Computed values

## PdSnS$_4$ (C2/m)
r2SCAN+rVV10 results
average QTAIM charge of Pd: 0.60 e
average QTAIM charge of Sn: 1.67 e
average QTAIM charge of S: -0.57 e

## Mn$_4$Fe$_2$GeSi (P$\bar{4}$m2)
DFT-r2SCAN results
modulus of rigidity: 66.2 GPa
Young's modulus E: 166 GPa
Poisson coefficient: 0.26
D$_{calc}$: 7.24 g cm⁻³
bulk modulus B: 113 GPa
universal anisotropy index A^U: 3.0

## MgFe$_2$SbO$_6$ (P1)
r2SCAN+U results
nearest-neighbour bond length d(Sb–O): 1.97 Å
nearest-neighbour bond length d(Fe–O): 1.98 Å
nearest-neighbour bond length d(Mg–O): 2.02 Å

## K$_2$ZrAs$_2$S$_6$ (P$\bar{3}$)
r2SCAN+rVV10 results
pressure derivative of the band gap: 4.8 meV/GPa
calculated dE_g/d ln V: -0.16 eV
calculated change in the smallest direct energy gap per unit volumetric strain: -0.36 eV
bulk modulus B: 33.5 GPa

## Sr2Au4In3Ga (P-4m2)
DFT-r2SCAN results
Im ε$_{inter}$ at ħω = 0.5 eV: 103
Im ε$_{inter}$ at ħω = 0.75 eV: 45
Im ε$_{inter}$ at ħω = 1 eV: 34
Im ε$_{inter}$ at ħω = 1.25 eV: 28
Im ε$_{inter}$ at ħω = 1.5 eV: 28
Im ε$_{inter}$ at ħω = 2 eV: 14

## NiHfCl$_6$ (P$\bar{3}$1c)
r2SCAN+U+rVV10 shifted to the HSE06 gap results
RI at 589 nm (polarization ⊥ c): 1.95
RI at 589 nm (along c): 1.90

## Mn$_2$RuSi (F$\bar{4}$3m)
DFT-r2SCAN results
L* (CIELAB colour): 76
a*: -1
CIELAB b*: -2
metric chroma C*$_{ab}$: 2

## Rb$_4$OI$_2$ (I4/mmm)
r2SCAN+rVV10 results
Rb 4p orbital occupancy per atom: 6.0
centroid of the occupied Rb 4p PDOS (E$_{VBM}$ = 0): -11.85 eV
O 2p orbital occupancy per atom: 5.4
centroid of the occupied O 2p PDOS (E$_{VBM}$ = 0): -0.54 eV
I 5p orbital occupancy per atom: 5.7
centroid of the occupied I 5p PDOS (E$_{VBM}$ = 0): -3.68 eV

## RbAcVS$_4$ (P2$_1$/m)
r2SCAN+rVV10 results
average electron effective mass: 18.00 mₑ

## EuSc(BO3)2 (R-3)
DFT-r2SCAN results
ΔE$_f$: -3.13 eV/atom

## ScPt$_9$Sn$_2$ (P4/mmm)
DFT-r2SCAN results
density of electronic states at ε$_F$: 0.47 per eV per atom

## ZrTi$_2$Pd$_4$As$_4$ (Pm)
DFT-r2SCAN results
⟨V$_{Bader}$⟩(Zr): 13.9 Å^3
⟨V$_{Bader}$⟩(Ti): 10.7 Å^3
⟨V$_{Bader}$⟩(Pd): 18.1 Å^3
⟨V$_{Bader}$⟩(As): 20.7 Å^3

## CrTiF6 (C2/m, no. 12)
r2SCAN+U results
⟨V$_{Bader}$⟩(Cr): 7.5 Å^3
⟨V$_{Bader}$⟩(Ti): 8.0 Å^3
⟨V$_{Bader}$⟩(F): 14.7 Å^3

## Cu$_2$ZrTeSe$_2$ (C2/m)
r2SCAN shifted to the HSE06 gap results
calculated absorption onset relative to the band gap: 0.26 eV
direct-transition absorption onset at α = 10 × 10⁴ cm⁻¹: 1.74 eV
linear absorption coefficient (direct transitions, 589 nm): 16 per μm
ideal solar cell efficiency for a 0.5 μm thick absorber with direct absorption only: 16.9 %

## CeTeCl (Pnma)
r2SCAN+rVV10 results
magnitude of the Ce spin magnetic moment with spin-orbit coupling: 1.00 μ_B

## Pd$_{14}$CuAg (Amm2)
DFT-r2SCAN results
Pd 4d orbital occupancy per atom: 9.3
occupied Pd 4d band center relative to the Fermi level: -2.50 eV
Cu 3d orbital occupancy per atom: 9.8
occupied Cu 3d band center relative to the Fermi level: -1.82 eV
Ag 4d orbital occupancy per atom: 9.8
occupied Ag 4d band center relative to the Fermi level: -4.29 eV

## K$_5$U$_2$Cl$_{12}$ (C2/m)
r2SCAN+U results
calculated energy gap including spin-orbit interaction: 0.00 eV

## ZrIrPtCu (Pmmm)
DFT-r2SCAN results
Cu 3d orbital occupancy per atom: 9.7
occupied Cu 3d band center relative to the Fermi level: -3.43 eV

## Gd$_3$Y$_{13}$O$_{24}$ (C2)
r2SCAN shifted to the HSE06 gap results
zero-frequency electronic refractive index: 1.90
optical dielectric constant: 3.60
n(589 nm): 1.93
Δn (long-wavelength limit): 0.000
Δn(589 nm): 0.000
Abbe number: 44

## NaSbI4 (C2/m)
r2SCAN+rVV10 results
ΔE$_f$: -0.71 eV/atom

## EuCoGe$_3$ (I4mm)
DFT-r2SCAN results
net magnetization: 0.00 μB/atom

## RbCdAsCl6 (P312)
r2SCAN + SOC results
magnitude of the valence-band spin splitting: 5 meV
spin splitting Δ$_{CB}$: 170 meV

## Ca$_2$Ir$_3$GaGe$_4$ (P$\bar{4}$m2)
DFT-r2SCAN results
absolute value of the nuclear quadrupole coupling constant of gallium: 7.84 MHz
highest ν$_{NQR}$(Ga): 3.92 MHz

## CaY$_2$ScSe$_4$ (P2/m)
DFT-r2SCAN results
elastic modulus c$_{44}$: 61.6 GPa
elastic modulus c$_{55}$: 61.9 GPa
elastic modulus c$_{66}$: 45.1 GPa
elastic modulus c$_{15}$: -24.3 GPa
elastic modulus c$_{25}$: 25.6 GPa
elastic modulus c$_{35}$: -1.0 GPa

## TaNb$_4$W$_3$ (Pmna)
DFT-r2SCAN results
Im ε$_{inter}$ at ħω = 3 eV: 20
Im ε$_{inter}$ at ħω = 5 eV: 23

## CaMnSiO$_4$ (Cmcm)
r2SCAN+U results
bulk modulus: 122 GPa

## BiFePtO$_6$ (P$\bar{3}$1c)
r2SCAN+U results
density of electronic states at ε$_F$: 0.072 per eV per atom

## CaLa$_8$Rh$_4$ (C2/m)
DFT-r2SCAN results
modulus of rigidity: 12.5 GPa
Young's modulus E: 33.1 GPa
Poisson coefficient: 0.33
D$_{calc}$: 5.82 g cm⁻³
bulk modulus B: 31.0 GPa
universal anisotropy index A^U: 0.61

## Hf$_2$FeNi$_9$ (P4/mmm)
DFT-r2SCAN results
density of electronic states at ε$_F$: 0.31 per eV per atom

## C$_{12}$H$_{18}$N$_4$NiO$_3$ (P$\bar{1}$)
r2SCAN+rVV10 results
Ni-site V$_{zz}$: -11.2 ×10²¹ V/m²
EFG asymmetry parameter η at the Ni site: 0.42
absolute value of the nuclear quadrupole coupling constant of nickel: 44.0 MHz
highest ν$_{NQR}$(Ni): 22.6 MHz

## Ca$_3$Ir$_2$C (C2/c)
DFT-HSE06 results
calculated VBM–CBM gap: 0.00 eV

## Ca2Zn3Bi4 (Cmce)
r2SCAN+rVV10 results
resistivity × MFP, worst axis: 87.6 ×10⁻¹⁶ Ω m²